DFT results

With r2SCAN+rVV10, we obtain for MnIn31As31Se (R3m, no. 160) a site magnetic moment (max.) of 4.20 μ_B, a saturation magnetization of 0.00 T and an energy change from FM to the most stable non-FM ordering of -2 meV per magnetic atom.
With HSE06, we obtain for Sr7ZnMn16F48 (P3) (remark: the magnetic order is undecided) a site magnetic moment (max.) of 4.39 μ_B, a saturation magnetization of 0.75 T and an energy change from FM to the most stable non-FM ordering of -3 meV per magnetic atom.
Calculations on Y2Hf3Ge4 (Pnma, no. 62) with r2SCAN yield a site magnetic moment (max.) of 0.19 μ_B, a saturation magnetization of 0.06 T and a modulus of the electron spin polarization P(E_F) of 7 %.
Calculations on Ni4(NO2)(NO3)7 (P1, no. 1) with r2SCAN+U+rVV10 yield a site magnetic moment (max.) of 1.70 μ_B, a saturation magnetization of 0.00 T and an energy change from FM to the most stable non-FM ordering of -2 meV per magnetic atom.
Calculations on Fe6O7 (C2, no. 5) with r2SCAN+U+rVV10 yield a site magnetic moment (max.) of 3.64 μ_B, a saturation magnetization of 0.00 T and an energy change from FM to the most stable non-FM ordering of -110 meV per magnetic atom.
With r2SCAN, we obtain for MoCoP (P-62m, no. 189) (remark: the magnetic order is undecided) a site magnetic moment (max.) of 0.23 μ_B, a saturation magnetization of 0.06 T, a modulus of the electron spin polarization P(E_F) of 21 % and an energy change from FM to the most stable non-FM ordering of 1 meV per magnetic atom.
Calculations on CaCdMn11Al7Si11O44(AsO4) (P1, no. 1) with r2SCAN+U (remark: the magnetic order is undecided) yield a site magnetic moment (max.) of 4.36 μ_B, a saturation magnetization of 0.07 T and an energy change from FM to the most stable non-FM ordering of -3 meV per magnetic atom.
With r2SCAN, we obtain for Sc5Mg12Al (P31m, no. 157) (remark: the magnetic order is undecided) a site magnetic moment (max.) of 0.44 μ_B, a saturation magnetization of 0.00 T, a modulus of the electron spin polarization P(E_F) of 0.00 % and an energy change from FM to the most stable non-FM ordering of 0.0 meV per magnetic atom.
With r2SCAN+rVV10, we obtain for LiGdHg7Zn7Se8S8 (Cm, no. 8) (remark: the magnetic order is undecided) a site magnetic moment (max.) of 6.97 μ_B, a saturation magnetization of 0.11 T and an energy change from FM to the most stable non-FM ordering of -1 meV per magnetic atom.
With r2SCAN, we obtain for NiCoTe4 (P2/m, no. 10) a site magnetic moment (max.) of 1.34 μ_B, a saturation magnetization of 0.15 T, a modulus of the electron spin polarization P(E_F) of 19 % and an energy change from FM to the most stable non-FM ordering of 15 meV per magnetic atom.
Calculations on Ta2FeAl3 (P63/mmc, no. 194) with r2SCAN yield a site magnetic moment (max.) of 2.19 μ_B, a saturation magnetization of 0.00 T, a modulus of the electron spin polarization P(E_F) of 0.00 % and an energy change from FM to the most stable non-FM ordering of -46 meV per magnetic atom.
With r2SCAN, we obtain for AlTi6O3 (R-3m, no. 166) a site magnetic moment (max.) of 0.46 μ_B, a saturation magnetization of 0.00 T, a modulus of the electron spin polarization P(E_F) of 0.00 % and an energy change from FM to the most stable non-FM ordering of -20.8 meV per magnetic atom.
Calculations on Pt2RhO6 (P42/mnm, no. 136) with r2SCAN yield a site magnetic moment (max.) of 0.26 μ_B, a saturation magnetization of 0.00 T, a modulus of the electron spin polarization P(E_F) of 0.00 % and an energy change from FM to the most stable non-FM ordering of -5 meV per magnetic atom.
Calculations on MnU2N3 (Immm, no. 71) with r2SCAN yield a site magnetic moment (max.) of 2.29 μ_B, a saturation magnetization of 0.23 T and a modulus of the electron spin polarization P(E_F) of 71 %.
With r2SCAN, we obtain for Y6NiCuGe4 (P2/c, no. 13) a site magnetic moment (max.) of 0.13 μ_B, a saturation magnetization of 0.08 T, a modulus of the electron spin polarization P(E_F) of 26 % and an energy change from FM to the most stable non-FM ordering of 8 meV per magnetic atom.
Calculations on MnSi2 (Fddd, no. 70) with r2SCAN yield a site magnetic moment (max.) of 1.56 μ_B, a saturation magnetization of 0.00 T, a modulus of the electron spin polarization P(E_F) of 0.00 % and an energy change from FM to the most stable non-FM ordering of -13 meV per magnetic atom.